1. ordered Mg0.5Zn0.5Sc in P4/mmm, no. 123, neutral Sc_{Mg}, 32-atom host supercell: r2SCAN N(E) within ~0.4 eV of EF 0.966 states/eV per atom
2. YAu2Al2 in I4/mmm: r2SCAN N(E) within ~0.4 eV of EF 0.457 states/eV per atom
3. Ti2NiPtAl10 in I4/mmm, no. 139: HSEsol N(E) within ~0.4 eV of EF 0.365 states/eV per atom, alloy formation enthalpy from the P4/mmm parent compounds TiNiAl5 and TiPtAl5 2.683 meV/atom
4. Au4InBiSb2 in I4/mmm, Ag substituting for Bi, 1 in 4: r2SCAN N(E) within ~0.4 eV of EF 0.458 states/eV per atom